Task: estimate the binary-encounter-Bethe (BEB) theory on Hartree-Fock orbitals with an ωB97M-V threshold result for gaseous SnH3(SiMe3) (name: trihydrido(trimethylsilyl)tin) (remark: this method missed its lab check).
Answer: peak electron-impact TICS 17.1 Å²

Task: estimate the binary-encounter-Bethe (BEB) theory on Hartree-Fock orbitals with an ωB97M-V threshold result for gaseous Y(NH2)(NMe2)2 (name: amidobis(dimethylamido)yttrium) (remark: not checked against measurements).
Answer: peak electron-impact TICS 23.0 Å² and electron energy at the peak of the ionisation cross section 75 eV

Q: What does binary-encounter-Bethe (BEB) theory on G0W0 levels//ωB97X-D3(BJ) give for gaseous Ni(CO)3(thf) (name: tricarbonyl(tetrahydrofuran)nickel) (remark: not checked against measurements)?
A: The peak electron-impact TICS is 25.9 Å² and the electron energy at the peak of the ionisation cross section is 91 eV.

Task: estimate the binary-encounter-Bethe (BEB) theory on G0W0 levels//ωB97X-D3(BJ) result for gaseous GeMe3(vinyl) (name: trimethyl(vinyl)germane) (remark: this method missed its lab check).
Answer: peak electron-impact TICS 18.8 Å²

Q: What does binary-encounter-Bethe (BEB) theory on Hartree-Fock orbitals with an ωB97M-V threshold give for gaseous Ge(OH)(OiPr) (name: hydroxo(isopropoxo)germanium) (remark: this method missed its lab check)?
A: The peak electron-impact TICS is 13.9 Å².

Task: estimate the binary-encounter-Bethe (BEB) theory on G0W0 levels//ωB97X-D3(BJ) result for gaseous CH3CF3 (name: 1,1,1-trifluoroethane) (remark: this method missed its lab check).
Answer: peak electron-impact TICS 7.69 Å²

Q: What does binary-encounter-Bethe (BEB) theory on G0W0 levels//ωB97X-D3(BJ) give for gaseous BEt2Cl (name: chlorodiethylborane) (remark: this method missed its lab check)?
A: The peak electron-impact TICS is 17.5 Å².

Q: What does binary-encounter-Bethe (BEB) theory on G0W0 levels//ωB97X-D3(BJ) give for gaseous SO2 (name: sulfur dioxide) (remark: this method missed its lab check)?
A: The peak electron-impact TICS is 5.60 Å².

Q: What does binary-encounter-Bethe (BEB) theory on G0W0 levels//ωB97X-D3(BJ) give for gaseous RuF3Cl (name: chlorotrifluororuthenium) (remark: not checked against measurements; a ground state's spin is unsure)?
A: The peak electron-impact TICS is 11.2 Å² and the electron energy at the peak of the ionisation cross section is 98 eV.

Q: What does binary-encounter-Bethe (BEB) theory on G0W0 levels//ωB97X-D3(BJ) give for gaseous W(CO)4(CNMe) (name: tetracarbonyl(methyl isocyanide)tungsten) (remark: not checked against measurements)?
A: The peak electron-impact TICS is 26.2 Å² and the electron energy at the peak of the ionisation cross section is 80 eV.

Task: estimate the binary-encounter-Bethe (BEB) theory on G0W0 levels//ωB97X-D3(BJ) result for gaseous Al(NH3) (name: amminealuminium) (remark: this method missed its lab check; a structure keeps a stray imaginary mode).
Answer: peak electron-impact TICS 9.05 Å²

Task: estimate the binary-encounter-Bethe (BEB) theory on Hartree-Fock orbitals with an ωB97M-V threshold result for gaseous In(allyl)2 (name: bis(allyl)indium) (remark: this method missed its lab check).
Answer: peak electron-impact TICS 19.6 Å²